Simulation summary

Y2MnFe3Ge4 (C222)
functional: r²SCAN
remark: doubtful: it includes the strain energy of another functional's geometry
E$_{mix}$ (ref. YMn$_{2}$Ge$_{2}$ and YFe$_{2}$Ge$_{2}$, both I4/mmm): -37.20 meV/atom